Calculated properties

Within rigid-ion Morse (force field), BaSrZr2O6 in P4/mmm, No. 123 ((001) plane strained biaxially by +3.6%) is found to have a volume of 15.4 Å³ per atom.
Within GGA-PBEsol, ZnP4 in P4_12_12, No. 92 is found to have a lattice constant a of 4.965 Å, a lattice constant c of 14.39 Å, a density of 3.543 g/cm³, a mean distance to the nearest neighbour of 2.244 Å, a shortest distance from Zn to its first shell of neighbours of 2.496 Å and a longest distance from Zn to its first shell of neighbours of 2.716 Å. Experiment gives ZnP4 (P41212) a = 5.015, c = 14.54 Å.
TiVO4 in P21/c (+1% biaxial strain in the (001) plane) was studied in DFT-LDA, where its volume equals 9.9 Å³ per atom.
fluorite CdF2 in Fm-3m, No. 225 (-3.6% biaxial strain in (001), no Poisson relaxation) was studied in MACE-MPA-0 (machine-learned potential), where its energy relative to the unstrained cell equals 24.43 meV/atom and its mean in-plane stress, positive in tension equals -8.581 GPa.
Ga3AsSb2 in I-4m2, No. 119 ((001) plane strained biaxially by +1.5%) was studied in GGA-PBEsol, where its lattice constant a equals 4.290 Å, its lattice constant c equals 17.57 Å, its density equals 5.417 g/cm³, its mean distance to the nearest neighbour equals 2.580 Å, its shortest distance from Ga to its first shell of neighbours equals 2.524 Å and its longest distance from Ga to its first shell of neighbours equals 2.636 Å.
Within GGA-PBE, TaNbO5 in Pm, No. 6 (external pressure of 8 GPa) is found to have a volume of 13.5 Å³ per atom.
Within GW (G₀W₀@PBE), 2H-SnS2 in P-3m1, No. 164 is found to have a theoretical band gap of 2.06 eV. In the lab, it shows a band gap of 2.22 eV (CdI2 type, single crystal, 300 K, indirect, allowed transitions, optical absorption).
Within GGA-PBE, Pb3HfSn2O9 in P4/mmm, No. 123 (external pressure of 10 GPa) is found to have a change in volume of -5.569 %.